First-principles data

Calculations on InPt₆Ge [P4/mmm, tetragonal] with r²SCAN yield a density ρ of 18.00 g/cm³, a mean distance to the closest neighbouring atom of 2.775 Å, a cell length a of 3.973 Å, a c-axis lattice parameter of 7.938 Å and an average distance from the Ge site to its 12 nearest neighbors of 2.779 Å.

Calculations on Ga₃Ag₂Ta [P4mm, tetragonal] with r²SCAN yield a density ρ of 9.849 g/cm³, a mean distance to the closest neighbouring atom of 2.814 Å, a cell length a of 2.814 Å, a c-axis lattice parameter of 12.90 Å and an average distance from the Ga site to its 12 nearest neighbors of 2.887 Å.

Experimentally, YBr3 (FeCl3 type, R-3) has a density of 3.95 g/cm³. Calculations on yttrium bromide [C2/m, monoclinic] with r2SCAN+rVV10 yield a density ρ of 3.962 g/cm³, a mean distance to the closest neighbouring atom of 2.794 Å, a cell length a of 7.080 Å, a lattice parameter b of 12.23 Å, a c-axis lattice parameter of 6.780 Å and a lattice angle β of the conventional cell of 110.3 degrees.

With r²SCAN, we obtain for ordered Cs₀.₅Rb₀.₅HCl₂ [I422, tetragonal] a density ρ of 2.641 g/cm³, a mean distance to the closest neighbouring atom of 2.043 Å, a cell length a of 7.243 Å, a c-axis lattice parameter of 8.682 Å and an average distance from the Cs site to its 8 nearest neighbors of 3.504 Å.

Calculations on LuGeS [P4/nmm] with r²SCAN yield a density ρ of 7.868 g/cm³, a mean distance to the closest neighbouring atom of 2.679 Å, a cell length a of 3.698 Å, a c-axis lattice parameter of 8.629 Å and an average distance from the Lu site to its 9 nearest neighbors of 2.918 Å.

Calculations on ordered PtSi₀.₅Ge₁.₅ [Pn3̄m, cubic] with r²SCAN yield a density ρ of 9.977 g/cm³, a mean distance to the closest neighbouring atom of 2.581 Å, a cell length a of 5.960 Å, an average distance between Si and its 4 nearest neighbours of 2.581 Å and an average distance between Ge and its 4 nearest neighbours of 2.581 Å.

With r²SCAN, we obtain for Rh₄TiZn₃ [P4/mmm, tetragonal] a density ρ of 10.06 g/cm³, a mean distance to the closest neighbouring atom of 2.598 Å, a cell length a of 4.241 Å, a c-axis lattice parameter of 6.017 Å and an average distance from the Zn site to its 8 nearest neighbors of 2.598 Å.

Calculations on CsBeP [P63/mmc] with r²SCAN yield a density ρ of 3.925 g/cm³, a mean distance to the closest neighbouring atom of 2.680 Å, a cell length a of 3.785 Å, a c-axis lattice parameter of 11.79 Å and an average distance from the Cs site to its 18 nearest neighbors of 3.708 Å.

With GGA-PBEsol, we obtain for MgSrBaTeO₆ [Cm, monoclinic] a density ρ of 6.098 g/cm³, a mean distance to the closest neighbouring atom of 2.103 Å, a cell length a of 9.813 Å, a lattice parameter b of 5.667 Å, a c-axis lattice parameter of 5.676 Å and a lattice angle β of the conventional cell of 125.3 degrees.

Calculations on Pb₃Si₄ [R3̄m, rhombohedral] with r²SCAN yield a density ρ of 6.147 g/cm³, a mean distance to the closest neighbouring atom of 2.551 Å, a cell length a of 4.303 Å, a c-axis lattice parameter of 74.17 Å and an average distance from the Pb site to its 4 nearest neighbors of 2.692 Å.

With GGA-PBEsol, we obtain for LiRu2Si [Fm-3m] a density ρ of 8.306 g/cm³, a mean distance to the closest neighbouring atom of 2.488 Å, a cell length a of 5.745 Å and an average distance from the Ru site to its 8 nearest neighbors of 2.488 Å.

With r²SCAN, we obtain for NiAgYB₂C [I4̄m2, tetragonal] a density ρ of 6.545 g/cm³, a mean distance to the closest neighbouring atom of 1.906 Å, a cell length a of 3.630 Å, a c-axis lattice parameter of 11.13 Å and an average distance from the Ag site to its 4 nearest neighbors of 2.248 Å.

With r2SCAN+rVV10, we obtain for Mo₄SnS₃Se₇ [P3m1, trigonal] a density ρ of 6.142 g/cm³, a mean distance to the closest neighbouring atom of 2.522 Å, a cell length a of 3.430 Å, a c-axis lattice parameter of 30.56 Å and an average distance from the Mo site to its 6 nearest neighbors of 2.517 Å.

When PdSe2 (distorted pyrite-type orthorhombic, Pbca) is measured, the density is 6.77 g/cm³. With r2SCAN+rVV10, we obtain for 1T-palladium diselenide [P3̄m1, trigonal] a density ρ of 7.355 g/cm³, a mean distance to the closest neighbouring atom of 2.523 Å, a cell length a of 3.750 Å, a c-axis lattice parameter of 4.901 Å and an average distance from the Se site to its 3 nearest neighbors of 2.523 Å.

Calculations on Al₅N₂AsSb₂ [R3m, rhombohedral] with r²SCAN yield a density ρ of 4.287 g/cm³, a mean distance to the closest neighbouring atom of 2.218 Å, a cell length a of 3.213 Å, a c-axis lattice parameter of 62.55 Å and an average distance from the N site to its 4 nearest neighbors of 1.929 Å.

Calculations on ordered In₀.₇₅Ga₀.₂₅ [Pm3̄m, cubic] with r²SCAN yield a density ρ of 7.140 g/cm³, a mean distance to the closest neighbouring atom of 3.241 Å, a cell length a of 4.584 Å and an average distance from the Ga site to its 12 nearest neighbors of 3.241 Å.

With GGA-PBEsol, we obtain for SnAg₂Sb [R3̄m, rhombohedral] a density ρ of 8.476 g/cm³, a mean distance to the closest neighbouring atom of 2.887 Å, a cell length a of 4.495 Å, a c-axis lattice parameter of 15.32 Å and an average distance from the Ag site to its 6 nearest neighbors of 2.892 Å.

Calculations on AuBO₂ [Fmmm, orthorhombic] with GGA-PBEsol yield a density ρ of 7.250 g/cm³, a mean distance to the closest neighbouring atom of 1.625 Å, a cell length a of 4.114 Å, a lattice parameter b of 9.552 Å, a c-axis lattice parameter of 11.18 Å and an average distance from the Au site to its 2 nearest neighbors of 2.058 Å.

With r²SCAN, we obtain for SnZr₄PN₂ [P6̄m2, hexagonal] a density ρ of 6.909 g/cm³, a mean distance to the closest neighbouring atom of 2.438 Å, a cell length a of 3.375 Å, a c-axis lattice parameter of 13.22 Å and an average distance from the Zr site to its 3 nearest neighbors of 2.302 Å.

With GGA-PBEsol, we obtain for Cd₂Ba [P6/mmm, hexagonal] a density ρ of 6.568 g/cm³, a mean distance to the closest neighbouring atom of 3.182 Å, a cell length a of 5.166 Å, a c-axis lattice parameter of 3.962 Å and an average distance from the Cd site to its 3 nearest neighbors of 2.982 Å.

With HSE, we obtain for ordered Ga₀.₅Al₀.₅P₀.₅Sb₀.₅ [P222₁, orthorhombic] a density ρ of 4.225 g/cm³, a mean distance to the closest neighbouring atom of 2.471 Å, a cell length a of 5.796 Å, a lattice parameter b of 5.830 Å, a c-axis lattice parameter of 5.803 Å and an average distance between Ga and its 4 nearest neighbours of 2.521 Å.

Calculations on Cu₈RhNi [P2/m, monoclinic] with GGA-PBEsol yield a density ρ of 9.689 g/cm³, a mean distance to the closest neighbouring atom of 2.509 Å, a cell length a of 4.370 Å, a lattice parameter b of 2.545 Å, a c-axis lattice parameter of 10.41 Å and a lattice angle β of the conventional cell of 97.41 degrees.

Calculations on WMoTeSe3 [Pm] with r2SCAN+rVV10 yield a density ρ of 8.097 g/cm³, a mean distance to the closest neighbouring atom of 2.561 Å, a cell length a of 5.815 Å, a lattice parameter b of 3.363 Å, a c-axis lattice parameter of 13.52 Å and a lattice angle β of the conventional cell of 90.02 degrees.

Calculations on In3GaSb2As2 [P3m1] with r²SCAN yield a density ρ of 5.517 g/cm³, a mean distance to the closest neighbouring atom of 2.652 Å, a cell length a of 4.395 Å, a c-axis lattice parameter of 14.53 Å and an average distance from the Sb site to its 4 nearest neighbors of 2.782 Å.

Calculations on TiTe3 [P21/m] with r2SCAN+D3(BJ) yield a density ρ of 6.624 g/cm³, a mean distance to the closest neighbouring atom of 2.815 Å, a cell length a of 5.867 Å, a lattice parameter b of 3.732 Å, a c-axis lattice parameter of 9.965 Å and a lattice angle β of the conventional cell of 98.29 degrees.

With r²SCAN, we obtain for TaHf₃As [Pm3̄m, cubic] a density ρ of 11.41 g/cm³, a mean distance to the closest neighbouring atom of 2.634 Å, a cell length a of 4.866 Å and an average distance from the As site to its 6 nearest neighbors of 2.433 Å.

Calculations on Mo₃HfCN₃ [Amm2, orthorhombic] with r²SCAN yield a density ρ of 10.04 g/cm³, a mean distance to the closest neighbouring atom of 2.150 Å, a cell length a of 2.996 Å, a lattice parameter b of 6.029 Å, a c-axis lattice parameter of 9.527 Å and an average distance from the Mo site to its 6 nearest neighbors of 2.219 Å.

Calculations on LaAl2In3Te6 [Cm] with GGA-PBEsol yield a density ρ of 6.053 g/cm³, a mean distance to the closest neighbouring atom of 2.933 Å, a cell length a of 7.367 Å, a lattice parameter b of 12.88 Å, a c-axis lattice parameter of 7.945 Å and a lattice angle β of the conventional cell of 108.5 degrees.

Experiment gives CdPt3 (Pm-3m) a = 3.977 Å (α', ordered Cu3Au type). Calculations on Cu3Au-type CdPt₃ with r²SCAN yield a density ρ of 18.03 g/cm³, a mean distance to the closest neighbouring atom of 2.832 Å, a cell length a of 4.005 Å and an average distance from the Cd site to its 12 nearest neighbors of 2.832 Å.

Calculations on PdPtSi [P4/nmm, tetragonal] with r²SCAN yield a density ρ of 12.54 g/cm³, a mean distance to the closest neighbouring atom of 2.351 Å, a cell length a of 3.740 Å, a c-axis lattice parameter of 6.240 Å and an average distance from the Pd site to its 12 nearest neighbors of 2.702 Å.

With r²SCAN, we obtain for Al₃NiRhIrZr₃ [P6̄, hexagonal] a density ρ of 7.800 g/cm³, a mean distance to the closest neighbouring atom of 2.619 Å, a cell length a of 7.100 Å, a c-axis lattice parameter of 3.455 Å and an average distance from the Rh site to its 9 nearest neighbors of 2.755 Å.

With r²SCAN, we obtain for Rh₂TaMg [Fm3̄m, cubic] a density ρ of 11.18 g/cm³, a mean distance to the closest neighbouring atom of 2.707 Å, a cell length a of 6.250 Å and an average distance from the Rh site to its 8 nearest neighbors of 2.707 Å.